## Fe2AlB2 (Cmmm), sheared by +5.4% between the [100] and [001] axes
DFT (PBEsol) results
mean distance to the nearest neighbour: 1.976 Å
shortest distance from B to its first shell of neighbours: 1.742 Å
longest distance from B to its first shell of neighbours: 1.742 Å

## PtCo4Ni3 (Pmm2), biaxially strained by +1% in the (010) plane
PBEsol+DMFT results
largest lasting moment of a d shell in the paramagnet: 1.233 μB
largest instantaneous moment of a d shell: 1.746 μB
mass enhancement of the quasiparticles: 2.626

## Nb3Cr (C2/m)
hybrid DFT (HSE06) results
computed band gap: 0.0 eV

## Ni3Fe (Pmmn), -3% biaxial (001) strain at constant perpendicular cell length
hybrid DFT (HSE06) results
density of states within about 0.2 eV of the Fermi level: 0.290 states/eV per atom
spin polarisation near the Fermi level: -30.73 %
largest spin moment on one atom: 3.322 μB
observed: unstrained Ni3Fe (Cu3Au type, Pm-3m): ordered moment 2.99 μB (for Fe, ordered state)

## ScIn3AlN5 (Imm2)
GAM results
mean electron effective mass: 0.13 electron masses

## K2HgTiSe4 (I-42m)
DFT (r2SCAN) results
elastic constant C13: 12.82 GPa
elastic constant C33: 66.30 GPa
elastic constant C44: 12.69 GPa
Poisson's ratio (Hill average): 0.266
longitudinal speed of sound in a polycrystal: 3.036 km/s
transverse speed of sound in a polycrystal: 1.714 km/s

## BaPbAs (P2_1/m)
DFT (PBEsol) results
remark: doubtful: it relaxed to a cell whose proportions differ from the given one's by over 8%
volume: 33 Å³ per atom

## InAl3P2Sb2 (Cmm2)
SG4 results
longitudinal speed of sound in a polycrystal: 5.086 km/s
transverse speed of sound in a polycrystal: 2.740 km/s
elastic Debye temperature: 309.4 K

## PtIrNiSi3 (Pm)
DFT (r2SCAN) results
formation energy: -0.5 eV per atom

## Ba2Cu2Cd2Te5 (P1), P1 order with 56% unlike pairs
HISS results
computed band gap: 1.6 eV

## In3As2Sb (P-3m1), -1.2% uniaxial strain along [0001]
DFT (r2SCAN) results
mean transverse strain: 0.401 %

## YScO4 (Cm), biaxially strained by +0.5% in the (001) plane
DD-r2SCANH results
computed band gap: 6.2 eV

## CsAlSe2 (C2/c)
PBEsol+D3(BJ) results
computed band gap: 2.6 eV

## NbSi2O6 (P-31m), uniaxial strain ∥ [0001]: +0.75%
DFT (r2SCAN) results
lattice constant a: 4.622 Å
lattice constant c: 4.467 Å
density: 4.924 g/cm³
mean distance to the nearest neighbour: 1.812 Å
shortest distance from Nb to its first shell of neighbours: 2.077 Å
longest distance from Nb to its first shell of neighbours: 2.077 Å

## ZrNiSi2 (Cmcm)
optB86b-vdW results
density of states within about 0.2 eV of the Fermi level: 0.213 states/eV per atom

## L12 NbRu3, uniaxial strain ∥ [110]: +2.4%
DFT-LDA results
density of states within about 0.2 eV of the Fermi level: 1.173 states/eV per atom
mean Fermi velocity: 4.542 10⁵ m/s

## La5CSe4 (I4)
hybrid DFT (HSE06) results
density of states within about 0.2 eV of the Fermi level: 0.410 states/eV per atom

## Fe6GaCd (P4/mmm), constrained to the Fe6GaIn lattice
DFT (PBEsol) results
elastic constant C13: 154.6 GPa
elastic constant C33: 176.2 GPa
elastic constant C44: 122.1 GPa
largest spin moment on one atom: 2.556 μB
Poisson's ratio (Hill average): 0.351

## Pt3Ni3GeSi2 (I-4m2), at 6 GPa
SevenNet-0 (machine-learned potential) results
volume: 14 Å³ per atom

## Sb4N6Se (Pnnm), at 2 GPa
TASK results
computed band gap: 0.0 eV

## CoAu2Sn2 (P3m1)
hybrid DFT (HSE06) results
computed band gap: 0.0 eV

## Cd6S2SeTe3 (Cm), biaxially strained by +2% in the (001) plane
AM05 results
hole mass (harmonic mean over directions): 0.168 m_e
energy relative to the unstrained cell: 3.970 meV/atom
mean in-plane stress, positive in tension: 1.030 GPa

## nickel trialuminide (NiAl3) (Pmmm), biaxially strained by -0.8% in the (010) plane
EAM (force field) results
volume: 14 Å³ per atom

## LaNd2SnO (P4/mmm), biaxially strained by -2% in the (001) plane
hybrid DFT (HSE06) results
remark: doubtful
density of states within about 0.2 eV of the Fermi level: 0.683 states/eV per atom
energy relative to the unstrained cell: 9.136 meV/atom

## Ta2WMo5 (I4/mmm)
hybrid DFT (HSE06) results
lowest optical phonon at the zone centre (negative if imaginary): 118.8 cm⁻¹

## Y3TiCo8 (R3m), at 2.5 GPa
DFT (r2SCAN) results
remark: doubtful
net magnetic moment: 0.6 μB per atom

## ScAg2O4 (I4_1/a), +2% biaxial (001) strain at constant perpendicular cell length
DFT (r2SCAN) results
mean distance to the nearest neighbour: 2.111 Å
shortest distance from O to its first shell of neighbours: 2.087 Å
longest distance from O to its first shell of neighbours: 2.359 Å

## NaLa2TlTe4 (P2/m)
PET-OMat-S (machine-learned potential) results
volume: 37 Å³ per atom

## NbMn2S6 (C2/m)
rVV10 results
formation energy: -0.8 eV per atom

## MgZnHfO4 (Cm)
DFT (PBEsol) results
median energy of the optical transitions: 8.751 eV

## BaCu3O4 (Cmmm)
PBEsol+DMFT results
largest lasting moment of a d shell in the paramagnet: 0.444 μB
largest instantaneous moment of a d shell: 0.905 μB
mass enhancement of the quasiparticles: 3.014

## C5H4P2O3Te2 (P-1)
DFT-LDA results
mean electron effective mass: 1.31 electron masses